DFT results

r2SCAN+rVV10 predicts that trigonal Ni9Ga3B2C (#164) (remark: doubtful: it includes the strain energy of another functional's geometry) has a mixing energy relative to Ni3GaC and Ni3GaB in the Pm-3m structure of 0.485 meV atom⁻¹.
MACE-MPA-0 (machine-learned potential) predicts that rhombohedral La4Hf2TiO12 (#148) has a Voigt–Reuss–Hill shear modulus of 73.58 GPa, an aggregate Young's modulus Y (VRH) of 190.4 GPa, a C11 of 287.0 GPa, a C12 of 134.4 GPa, a C13 of 99.18 GPa and a C33 of 189.1 GPa.
HSE06+D3 gives an ultrathin sheet of monoclinic Bi2Sb4SeTe8 (#8) (2 layers) a calculated lowest direct band-gap energy E_dir of 0.834 eV.
MACE-MPA-0 (machine-learned potential) gives orthorhombic V3Pt5 (#38) a Debye temperature (elastic) of 317.7 K.